In₂S₅Sn (space group P1) was studied in DFT-r2SCAN, where its calculated electronic band gap equals 1.8 eV.